Crystal; Case; Functional; Remark; Result
adsorbed SiF4 on CH3-terminated amorphous SiO2, with 4.1 CH3 per nm² bonded to surface Si; molecular adsorption, coverage 0.69 nm⁻²; r2SCAN+rVV10; one small patch, and a learned potential made the glass; "net Bader charge on the adsorbate -0.03 e; vacuum level shift on adsorption 0.06 eV"
a-InGaZnO4; "O atom (bonded to 3 In; 2.99 Å from the defect) at an O vacancy holding one H (charge -1; as H on metal; the missing O was bonded to 1 In, 1 Ga and 2 Zn; nearest metals Ga at 1.7 Å, Zn at 2.0 Å, Zn at 2.4 Å, In at 3.1 Å and Ga at 3.2 Å)"; DFT (r2SCAN); "not checked against measurements; a learned potential made the glass; it may ionize in a larger cell; metals trap two of the electrons, and in HSE06 such forms are almost never as stable as charge +1; without the cell's charged background, about 0.2 eV higher per unit of positive charge; with the core hole its sign may differ"; "initial-state O 1s binding-energy shift (relative to its element's mean in the defect-free film) -0.57 eV; initial-state O 1s binding-energy shift (relative to the same atom without the defect) -0.29 eV"
monoclinic (P21/c) ZrO2 with Sc on 6.25% of the cation sites and compensating vacancies on 1.56% of the O sites; clamped to the polar phase's (001) plane at 0% biaxial strain, in its own lowest orientation, one quasi-random Zr30Sc2O63 cell; r2SCAN+rVV10; -; "monoclinic angle 98.6 degrees; volume per cation site 34.78 Å³; mean in-plane stress (positive if tensile) -0.9 GPa"
CH3C(CH2)CH3* on Si-terminated Mo5Si3(110); -; optB88-vdW//rev-vdW-DF2; the same calculation in rev-vdW-DF2 missed its lab check; "adsorption energy (negative if bound) -1.37 eV; formation energy (against CH4(g) and H2(g)) 1.90 eV"
the reaction SiCl2N(C(CH3)(NCH(CH3)2))(CH(CH3)2)* → iPr-amd* + SiCl2* on Co/Si-terminated CoSi(100); iPr-amd: N,N'-diisopropylacetamidinate; rev-vdW-DF2; -; "N-Si distance in the transition state (breaking bond) 2.70 Å; magnitude of the transition state's imaginary frequency (rigid slab) 74 cm-1; net Bader charge on the adsorbate in the transition state -0.50 e; zero-point correction to the forward barrier -0.03 eV"
gas-phase dissociative ionization e⁻ + AlH2(NHtBu) → AlH(NHtBu)⁺ + H + 2 e⁻; -; B2GP-PLYP-D3(BJ)//ωB97X-D3(BJ); not checked against measurements; thermochemical threshold energy at 0 K 9.74 eV
Si0.5Ge0.5(100) slab with one Si-bound OH and one Ge-bound H per dimer, alternating between the two sides of the row; "Cl atom (bonded to Mo; one of 2 alike) of intact adsorbed MoO2Cl2, adsorption density 0.82 nm⁻²"; PBEsol ΔSCF on r2SCAN+rVV10 geometries; "its lab check passed, but had no case like this; one random arrangement of the alloy; at best metastable, as a reacted form is lower; less sure, as electrons probably drifted into a level that the hole pulls down"; core-level Cl 2p3/2 binding energy (from the vacuum level of the adsorbate-free surface, calibrated to one measured line) 204.01 eV
the gas-phase reaction WH5 → WH4 + H; -; a collision-limit estimate on ωB97M(2)//PBE0-D3(BJ); not checked against measurements; "log10 of an upper bound on the high-pressure rate constant in s⁻¹ (200 °C) -10.4; log10 of an upper bound on the high-pressure rate constant in s⁻¹ (300 °C) -5.8; log10 of an upper bound on the high-pressure rate constant in s⁻¹ (400 °C) -2.6"
fluorinated α-Al2O3(0001), with 15.3 F per nm²; ligand transfer F* + HBr → Br* + HF, which hands Br to a top Al atom (originally bonded to 3 O and 3 F), 1.37 nm² cell; HSE06-D3(BJ)//r2SCAN+rVV10; not checked against measurements; "adsorption energy before reaction (negative if bound) -0.20 eV; reaction energy (from the separated reactants to the separated products) 1.17 eV; reaction energy (from the separated reactants to the adsorbed products, before desorption) 1.08 eV; desorption energy of the gaseous product 0.09 eV"
dimerized Si(100) slab (2×1 reconstruction, one terminal H per dimer atom); band of the antisymmetric C-H stretch of CH3 bonded to Si (6 modes per cell) at the reacting site after the step Si-H* + SiMe3Cl → Si-SiMe3* + HCl, supercell cross-section 1.2 nm²; DFT (PBEsol); the product may have lower forms; mean length of the stretching bonds 1.104 Å
Al-terminated γ-TiAl(110) slab with an adsorbed iodine atom; -; detailed balance with unit sticking on optB88-vdW//rev-vdW-DF2; the same calculation in rev-vdW-DF2 missed its lab check on binding energies; "log10 of the desorption rate constant in s⁻¹ (200 °C) -13.5; log10 of the desorption rate constant in s⁻¹ (300 °C) -8.7; log10 of the desorption rate constant in s⁻¹ (400 °C) -5.4"
gaseous [LaI3]2; -; PBE0-D3(BJ); -; "shortest La-I distance (centre to ligand) 2.940 Å; longest La-I distance (centre to ligand) 3.434 Å; intrinsic atomic orbital charge on the central La 0.78 e; Bader charge on the central La 1.90 e; distance between the two central atoms 4.066 Å"